Simulation summary

TaPt (P4/nmm), Pd on the Pt site, substitution level 1/16 by r2SCAN+rVV10 → substitution energy E_sub 0.52 eV
ScAgSn(10-10) (P63mc), 3.9 Å thick film by hybrid DFT (HSE06) → computed band gap 0.00 eV